compound	space group	case	functional	result
orthorhombic Mo4RhPt2Ni	Amm2, #38	-	MACE-MPA-0 (machine-learned potential)	volume per atom 14.7 Å3/atom
tetragonal Ti2FeCo	P4/mmm, #123	-	SCAN	computed band-gap energy 0.00 eV
rhombohedral Sr2SnI6	R-3m, #166	at 3 gigapascals	r2SCAN+D3(BJ)	computed lowest direct bandgap 2.235 eV
monoclinic C4H10N2Se4	P2_1/c, #14	-	DFT (LDA)	density of electronic states g(E) within roughly 0.4 eV on either side of the Fermi level 0.121 states/eV per atom
rhombohedral NiB2SiO6	R-3, #148	-	DFT-r2SCAN	lattice parameter a 4.481 Å; c 13.88 Å; ρ 4.219 g/cm3; mean nearest-neighbor separation 1.490 Å
Hg2Ge2PAs3	P1	-	SevenNet-l3i5 (machine-learned potential)	volume per atom 25.8 Å3/atom
orthorhombic LaIrPd	Imma, #74	-	PET-MAD-S 1.6 (machine-learned potential)	arithmetic mean of the Voigt and Reuss shear moduli 29.81 GPa; VRH Young's modulus 82.93 GPa; isotropic Poisson ratio (VRH) 0.391; longitudinal wave speed cL in a polycrystal 3.660 km s⁻¹; polycrystalline transverse sound velocity 1.547 km s⁻¹; θD from elastic constants 193.7 K
orthorhombic La4ZnPdN4	Cmmm, #65	-	DFT-r2SCAN	volume per atom 17.9 Å3/atom